K4H3Br (Pmmm)
functional: DFT-PBEsol
mean electronic relative permittivity: 2.768
long-wavelength refractive index (mean over directions): 1.664

tetragonal LiInO2 (I-42d)
functional: DFT-PBEsol
elastic constant C33: 116.3 GPa
elastic constant C44: 44.71 GPa
highest zone-centre vibration of the computed cell: 592.7 cm⁻¹
Poisson's ratio (Hill average): 0.361

rhombohedral KSr2O6I (R-3), +1.5% (11-20) biaxial strain
functional: DFT-r2SCAN
lattice constant c: 14.36 Å

rhombohedral ScTiN2 (R-3m)
functional: DFT-PBEsol
calculated band gap: 0.00 eV

monoclinic SrCa4O5 (C2/m), +1.6% (001) biaxial strain, out-of-plane dimension fixed
functional: MACE-MPA-0 (machine-learned potential)
energy relative to the unstrained cell: 5.678 meV/atom
mean in-plane stress, positive in tension: 3.657 GPa

orthorhombic PdP2S6 (Pmna)
functional: DFT-HSE06
mean electron mass: 1.16 electron masses

gamma′-AlPt3
functional: HISS
volume: 14.4 Å³ per atom

hexagonal CaS (P63/mmc), -0.5% uniaxial deformation along [11-20]
functional: DFT-HSE06
calculated band gap: 3.63 eV
measured: unstrained CaS (NaCl type, Fm-3m): band gap = 4.43 eV (single crystal, 2 K, indirect, X conduction band to Γ valence band)

cubic LiTiIrSn (F-43m), lattice parameters set to LiHfIrSn values
functional: DFT (LDA)
calculated band gap: 0.93 eV

trigonal BaBiSbO6 (P312)
functional: PET-OMat-S (machine-learned potential)
shear modulus (Hill average): 35.22 GPa
Young's modulus (Hill average): 91.55 GPa
highest zone-centre vibration of the computed cell: 600.0 cm⁻¹
energy of mixing from BaSb2O6 and BaBi2O6 in the P-31m structure: 3.174 meV/atom
Poisson's ratio (Hill average): 0.300
longitudinal speed of sound in a polycrystal: 4.533 km/s

tetragonal Ni5PdCu2 (I4/mmm)
functional: PBEsol+SOC
calculated band gap: 0.00 eV

Ta3Zr5 (P4/mmm), on the lattice of Ta3Nb5
functional: AM05
density of states within about 0.2 eV of the Fermi level: 1.510 states/eV per atom

monoclinic Ba3Ca2SnS6 (C2), lattice parameters set to Ba3Pb2SnS6 values
functional: DFT-HSE06
calculated band gap: 2.78 eV

cubic LaCu4In (F-43m), -1% (001) biaxial strain
functional: DFT-HSE06
energy relative to the unstrained cell: 1.369 meV/atom
mean in-plane stress, positive in tension: -1.297 GPa

hexagonal Hf4C2AsSe (P-6m2)
functional: DFT-r2SCAN
density: 11.69 g/cm³
mean distance to the nearest neighbour: 2.422 Å
lattice constant a: 3.434 Å
lattice constant c: 12.40 Å
mean distance from the Hf site to its 3 nearest neighbours: 2.320 Å

monoclinic La2Rh2Ag (P2/m), +1.2% (001) biaxial strain
functional: DFT-PBEsol
remark: doubtful: it relaxed to a cell whose proportions differ from the given one's by over 8%
density of states within about 0.2 eV of the Fermi level: 0.677 states/eV per atom
energy relative to the unstrained cell: 2.887 meV/atom
mean in-plane stress, positive in tension: 1.594 GPa

trigonal CdZn3S3Te (P3m1), +1.5% uniaxial deformation along [1-100]
functional: Stillinger-Weber (force field)
remark: without LO-TO splitting
top optical phonon: 441 cm⁻¹

cubic NbIrSn (F-43m), -1.6% (001) biaxial strain
functional: DD-r²SCANH
calculated smallest direct gap: 1.444 eV

trigonal CsGaNH (P3m1)
functional: PET-OMat-S (machine-learned potential)
volume: 17.0 Å³ per atom

triclinic NaAlSnTeSe3 (P1)
functional: AM05
mean electron mass: 0.75 electron masses

cubic RhSn2 (Fm-3m)
functional: WC
energy of formation: -0.45 eV per atom

hexagonal IrCuAl2 (P-6m2)
functional: MACE-MPA-0 (machine-learned potential)
remark: without LO-TO splitting
top optical phonon: 307 cm⁻¹

hexagonal LaNiAs (P63/mmc)
functional: DFT (LDA)
density of states within about 0.2 eV of the Fermi level: 0.416 states/eV per atom

tetragonal Gd2AsO2 (I4/mmm)
functional: SevenNet-l3i5 (machine-learned potential)
energy of formation: -2.64 eV per atom